BLYP predicts that Al2ZnAgLa in Imm2 has a density of states within about 0.2 eV of the Fermi level of 0.481 states/eV per atom.
evGW0@r2SCAN predicts that Y2Ge2O7 in C2/m has a calculated band gap of 6.76 eV.
PET-OMAD-S (machine-learned potential) gives ZrGaIn2 in I4/mmm a bulk modulus of 90 GPa.
GFN1-xTB (tight binding) gives SnSi4Ge2C in Cm (-4.5% (001) biaxial strain) a volume of 19.3 Å³ per atom.